DFT results

Crystal, Case, Method, Remark, Unrelaxed -1 → -2 transition level above the valence band of orthorhombic Hf0.5Zr0.5O2 [eV], Relaxation energy after the vertical transition from charge -1 to -2 [eV], Unrelaxed -2 → -1 transition level above the valence band of orthorhombic Hf0.5Zr0.5O2 [eV], Relaxation energy after the vertical transition from charge -2 to -1 [eV], "Offset ΔQ of the potential energy minima in the configuration coordinate diagram, -1/-2 [amu^½ Å]"
interstitial O near the interface of orthorhombic Hf0.5Zr0.5O2(100) on amorphous SiO2, "5.6 Å into the orthorhombic Hf0.5Zr0.5O2 from interface 2, bonded to 2 Hf + 1 O at charge 0, bonded to 2 Hf + 1 Zr at charge -2", HSE06, one site in one model; a metastable level; this method missed its lab check, 3.62, 1.86, 0.38, 1.38, 3.2